Nb-site Hf (next to 4 Mo and 4 Rh) in Mo3 Nb4 Rh1 (Pmmm) (1/16 substitution) was studied in r²SCAN, where its lattice parameter a equals 3.224 angstrom, its b-axis lattice constant equals 4.538 angstrom, its lattice parameter c equals 9.060 angstrom, its mean distance between the dopant and its 8 nearest neighbours equals 2.785 angstrom and its ΔV/V (per-atom volumes) equals 0.451 %.

Within HSE06, Si-site Ga in As3 P1 Si2 Zn2 (C2) (1/12 substitution) is found to have a computed widest band gap in the vicinity of the Fermi level of 1.725 eV and a computed HOMO-LUMO gap of 0.000 eV.

Within evGW0@r2SCAN, N-site O in pyrite-type GeN2 (Pa-3) (1/16 substitution) is found to have a computed widest band gap in the vicinity of the Fermi level of 1.988 eV and a computed HOMO-LUMO gap of 1.988 eV.

Within SevenNet-l3i5+D3(BJ) (machine-learned potential), a neutral Se antisite on the S site in Ag2 Ge1 Hg1 S2 Se2 (C2) (relative to the pure elements, supercell of 32 atoms) is found to have an energy of formation of 0.3 eV.